formula	symmetry	method	result
Cu2In3	P-3m1	r2SCAN	formation energy 0.01 eV per atom
Cu2Ni	Immm	r2SCAN	density 9.32 g/cm³; energy above competing phases 44 meV/atom; cohesive energy 4.10 eV/atom; states at Fermi level 0.52 per eV per atom
RhAlF6	R-3	r2SCAN	magnetic moment 0.00 μB per atom
Au3Pt2La	Imm2	LDA	calculated band gap 0.00 eV